DFT results

According to DFT-r2SCAN, a thin (100)-oriented layer of Sc2Pt2Ga (approximately 8 Å thick, indexed in the ordered unit cell, with In on the outermost Ga sites) has a N(E) within ~0.2 eV of EF of 0.628 states/eV per atom.
At the DFT-PBEsol level, triclinic LaNiCu2 [P-1] shows a N(E) within ~0.2 eV of EF of 0.569 states/eV per atom, a modulus of rigidity (Hill average) of 29.45 GPa, an isotropic Young's modulus in the Voigt–Reuss–Hill (VRH) scheme of 80.32 GPa, a ν_VRH of 0.364, an aggregate compressional wave velocity VP of 4.106 km/s and a transverse wave speed cT in a polycrystalline solid of 1.901 km/s.
At the DFT-PBEsol level, a cubic WCr(110) slab [Pm-3m] (slab thickness = 8.5 Å) shows a N(E) within ~0.2 eV of EF of 1.024 states/eV per atom.
At the DFT-HSE06 level, a tetragonal Y3CuZn2(101) slab [P4/mmm] (slab thickness = 9.9 Å) shows a N(E) within ~0.2 eV of EF of 0.696 states/eV per atom.
At the DFT-HSE06 level, a rhombohedral PtNi2Si3(11-20) slab [R3m] (slab thickness = 3.7 Å) shows a N(E) within ~0.2 eV of EF of 0.468 states/eV per atom.
According to vdW-DF3-opt1, Ta2Mo [P-3m1] has a N(E) within ~0.2 eV of EF of 0.984 states/eV per atom.
At the r2SCAN+rVV10 level, a monoclinic CrFe2Pd8(100) slab [C2/m] (slab thickness = 13.2 Å) (remark: not the ground state) shows a N(E) within ~0.2 eV of EF of 0.820 states/eV per atom, an electron spin polarization in an energy window around EF of -1.22 % and a maximum site-projected spin moment of 3.596 μ_B.
At the DFT-r2SCAN level, the (001) surface of Mg5In2Sn2 [C2/m] (18.5 Å film) shows a N(E) within ~0.2 eV of EF of 0.346 states/eV per atom.
According to DFT-HSE06, a tetragonal Ti2VC3(100) slab [I4/mmm] (slab thickness = 7.5 Å) has a N(E) within ~0.2 eV of EF of 0.240 states/eV per atom.
According to DFT-HSE06, cubic ZrPtZn2 [F-43m] has a N(E) within ~0.2 eV of EF of 0.307 states/eV per atom and an avg. Fermi velocity vF of 4.133 10⁵ m/s.
At the DFT-PBEsol level, the (10-10) surface of La3Rh2AgIn3 [P-62m] (13.1 Å film) shows a N(E) within ~0.2 eV of EF of 0.651 states/eV per atom.
According to r2SCAN+D3(BJ)-ATM, a tetragonal Sc2PdAg(110) slab [P4/mmm] (slab thickness = 11.7 Å) (remark: doubtful: the k-mesh, or the interpolation on it, may be too coarse) has a N(E) within ~0.2 eV of EF of 0.745 states/eV per atom.
At the DFT-PBEsol level, a sheet of PtNb2S4Se2 [C2/m] (2 layers) shows a N(E) within ~0.2 eV of EF of 0.185 states/eV per atom.
At the DFT-r2SCAN level, the (110) surface of TaTcIrAl [F-43m] (8.7 Å film) shows a N(E) within ~0.2 eV of EF of 0.509 states/eV per atom.
At the DFT-r2SCAN level, a thin (100)-oriented layer of ZrAuCu (thickness ~8 Å, Ti replacing the outermost Au atoms) shows a N(E) within ~0.2 eV of EF of 0.533 states/eV per atom, an electron spin polarization in an energy window around EF of 37.48 % and a maximum site-projected spin moment of 1.638 μ_B.
At the DFT-HSE06 level, tetragonal ZrTiSn [P4/nmm] shows a N(E) within ~0.2 eV of EF of 0.694 states/eV per atom.
According to vdW-DF3-opt2, AgCu [P4/nmm] has a N(E) within ~0.2 eV of EF of 0.295 states/eV per atom.
At the DFT-HSE06 level, tetragonal HfNb2VC4 [I4/mmm] shows a N(E) within ~0.2 eV of EF of 0.305 states/eV per atom.
At the DFT (LDA) level, α-ruthenium(III) iodide [R-3] shows a N(E) within ~0.2 eV of EF of 1.199 states/eV per atom.
At the DFT-PBEsol level, a trigonal WCoNi2Si5(11-20) slab [P3m1] (slab thickness = 5.6 Å) shows a N(E) within ~0.2 eV of EF of 0.598 states/eV per atom.
According to HSE12, a hexagonal FeNi2(10-10) slab [P-62m] (slab thickness = 17.6 Å) (remark: doubtful: the cells may be in different spin or electronic states, so their differences needn't come from the stated change) has a N(E) within ~0.2 eV of EF of 0.229 states/eV per atom, an electron spin polarization in an energy window around EF of -2.87 % and a maximum site-projected spin moment of 3.350 μ_B.
At the HISS level, a rhombohedral Nb3W2Mo2(10-11) slab [R-3m] (slab thickness = 11.5 Å) shows a N(E) within ~0.2 eV of EF of 0.645 states/eV per atom.
According to DFT-r2SCAN, an orthorhombic CaNiIn2(001) slab [Cmcm] (slab thickness = 11.3 Å) has a N(E) within ~0.2 eV of EF of 0.625 states/eV per atom.
According to r2SCAN+D3(BJ)-ATM, a tetragonal Y5SnS4(110) slab [I4/m] (slab thickness = 12.5 Å) has a N(E) within ~0.2 eV of EF of 0.406 states/eV per atom.
According to DFT-PBEsol, a trigonal La2Pd6Sn(10-11) slab [P-3m1] (slab thickness = 15.4 Å) has a N(E) within ~0.2 eV of EF of 0.532 states/eV per atom.
According to DFT-HSE06, a tetragonal TaW2Mo4(110) slab [I4mm] (slab thickness = 8.9 Å) (remark: doubtful) has a N(E) within ~0.2 eV of EF of 0.640 states/eV per atom.
According to DFT-PBEsol, an orthorhombic Ac4CoCl5(100) slab [Immm] (slab thickness = 4.0 Å) has a N(E) within ~0.2 eV of EF of 0.808 states/eV per atom.
According to r2SCAN+SOC, tetragonal Pt2NiZn [I4/mmm] has a N(E) within ~0.2 eV of EF of 0.702 states/eV per atom, a maximum site-projected spin moment of 0.988 μ_B and a largest single-atom μ_orb (magnitude) of 0.074 μ_B.
At the DFT-PBEsol level, the (11-20) surface of La2NiCuGe2 [P-6m2] (6.2 Å film) shows a N(E) within ~0.2 eV of EF of 0.869 states/eV per atom.
According to HSE12, a tetragonal Al8Si(101) slab [I4/mmm] (slab thickness = 3.6 Å) (remark: doubtful) has a N(E) within ~0.2 eV of EF of 0.586 states/eV per atom.
At the DFT-r2SCAN level, the (001) surface of MnP-type FeAs [Pnma] (5.9 Å film) (remark: not the ground state) shows a N(E) within ~0.2 eV of EF of 0.638 states/eV per atom, an electron spin polarization in an energy window around EF of -42.03 % and a maximum site-projected spin moment of 2.667 μ_B.
At the DFT-r2SCAN level, a hexagonal TiNbCAs(11-20) slab [P-6m2] (slab thickness = 6.5 Å) shows a N(E) within ~0.2 eV of EF of 0.412 states/eV per atom.